Si substituting for B next to a N vacancy in hexagonal boron nitride (at the measured lattice, charge +1, spin 1/2, about C2 symmetry, nucleus: B with 3 N at 1.42 to 1.45 Å, 2.48 Å from the atom with the most spin, mean of 2 alike) was studied in HSE (remark: in a test radical the isotropic part was over 25% off the all-electron value), where its smallest-magnitude ¹¹B A-tensor principal component equals 5.95 MHz, its intermediate-magnitude principal value of the ¹¹B hyperfine tensor equals 6.70 MHz, its ¹¹B hyperfine tensor eigenvalue of largest magnitude equals 9.80 MHz and its core-polarization contribution to the ¹¹B isotropic hyperfine coupling constant equals -0.29 MHz.